Computed values

amorphous InGaZnO_x (In/Ga/Zn molar ratio 1/4/1), Ga atom (neighbours O at 1.83, 1.84 and 1.89 Å; H at 1.56 Å; nearest metal Ga at 3.12 Å; 1.5 Å from the defect) at an O vacancy holding two H (charge +2; as one H on metal and a hydroxyl; the missing O was bonded to 3 Ga; nearest metals Ga at 1.5 Å, Zn at 2.9 Å, Ga at 3.0 Å, Ga at 3.0 Å and Ga at 3.0 Å)
functional: HSE06 ΔSCF on r2SCAN geometries
remark: not checked against measurements; a learned potential made the glass; includes a lasting rearrangement of the glass; without the cell's charged background, about 0.2 eV higher per unit of positive charge
ΔBE(Ga 2p) relative to the Ga mean in the defect-free film: -0.34 eV